Simulation summary

Task: estimate the PET-MAD (a learned potential, unrelaxed) result for sulfur incorporated on the silicon site surrounded by 1 Ti, 2 Ge and 2 Si (plane 1, site 3) in sample 5 of Si0.5Ge0.5 contacted with amorphous Ti0.50(Si,Ge)0.50.
Answer: ΔE_seg (bulk reference) -0.909 eV

Task: estimate the HSE06 + spin-orbit coupling result for Ga_Si at the a-Ti0.33(Si,Ge)0.67/Si0.5Ge0.5 contact (sample 4, plane 3, site 2, neighbours: 1 Ge, 3 Si).
Answer: ΔE_seg (bulk reference) -0.693 eV and shift in the Schottky barrier for electrons 0.504 eV

Task: estimate the PET-MAD (a learned potential) result for a (11-24) grain boundary in Ru with S in hole 1 and B in hole 2.
Answer: per-defect segregation energy -2.10 eV, grain boundary energy per unit area -0.384 J/m^2 and excess volume Vex 0.648 Å

Q: What does PET-MAD (a learned potential) give for the Si diffusion hop via O-Hf-O, with Hf on the Si⁴⁺ site, at a +0.7%-strained SiO2/Si(001) interface (model A, around site 19, ∠Si-O-Si = 144° and 155°)?
A: The E_f (relative to the atom in c-Si) is 3.24 eV and the migration barrier height ΔEm is 1.29 eV.

Task: estimate the r2SCAN (our DFT code, on a learned potential's structure, mesh ang: 32) result for a Σ5 (100) twist grain boundary in Cu (structure 2) with a vacancy at the tight site in a 2-fold supercell.
Answer: per-defect segregation energy -0.248 eV and grain boundary energy per unit area 1.29 J/m^2

Task: estimate the kinetic Monte Carlo on BEEF-vdW (VASP) result for O on Mo(110) exposed to 30 L O2 at 300 K.
Answer: O adatom coverage 0.97 ML

Task: estimate the HSE06 + spin-orbit coupling result for the tin dopant replacing silicon at film site 3, next to 7 Ti and 3 Si atoms, in sample 14 of an amorphous Ti0.50Si0.50 contact to silicon.
Answer: ΔE_seg (bulk reference) 0.466 eV and shift in the Schottky barrier for electrons 0.121 eV

Task: estimate the r2SCAN (VASP, relaxed) result for Sb for Si in the film (site 4, with 7 Ti and 3 Si as neighbours) at a contact of amorphous Ti0.50Si0.50 on Si, sample 3.
Answer: ΔE_seg (bulk reference) 0.621 eV, shift in the Schottky barrier for electrons 0.00672 eV and volume change on adding the dopant 8.54 Å³

Q: What does CCSD(T) at the basis limit give for the insertion of SiF2 into the H3Si–F bond?
A: The well depth of the reactant complex is 12.95 kJ/mol, the energy of the insertion transition state relative to the free reactants is 61.26 kJ/mol and the ΔE_rxn is -157.75 kJ/mol.

Task: estimate the PET-MAD (a learned potential) result for C hopping along Si⁰-Ge(for Si¹⁺)-O at a Si(110)/SiO2 interface, model C (entry 47: Si-Si 2.35 Å, Si-O-Si 141°) at -2.0% strain.
Answer: E_f (relative to the atom in c-Si) 1.27 eV and hop reaction energy (EFS − EIS) 1.96 eV

Task: estimate the PET-MAD (a learned potential) result for a Σ7(123) grain boundary in Ir with S at interstitial sites 1 and 2.
Answer: per-defect segregation energy -1.41 eV and excess volume Vex 1.51 Å

Task: estimate the OrbMol (a learned potential, on PBE0 structures) result for the reaction in which B(OH) inserts into the bond between H3Si and GeH3.
Answer: ΔE_rxn -164.84 kJ/mol and singlet-to-triplet excitation energy of the inserting species 276.15 kJ/mol

Q: What does PET-MAD (a learned potential, unrelaxed) give for the boron dopant replacing germanium at film site 4, next to 6 Ti and 2 Ge atoms, in sample 1 of an amorphous Ti0.50Ge0.50 contact to germanium?
A: The ΔE_seg (bulk reference) is 0.128 eV.

Q: What does PET-MAD (a learned potential) give for a Σ5(310) grain boundary in Mo with O in hole 2, in a 3-fold cell?
A: The per-defect segregation energy is -1.68 eV and the excess volume Vex is 0.270 Å.

Task: estimate the PET-MAD (a learned potential) result for Si migration along the Si²⁺–O–Si³⁺ path at the Si(001)/SiO2 interface (model A, across 18, Si–O–Si bond angle 144°) under +0.7% strain.
Answer: E_f (relative to the atom in c-Si) 4.16 eV and migration barrier height ΔEm 0.66 eV

Task: estimate the LDA (SIESTA, on a learned potential's structure, single-ζ) result for a Σ3(111) twin boundary in Cu with S occupying interstitial position 1.
Answer: specific grain boundary resistance 1.346 fΩ m²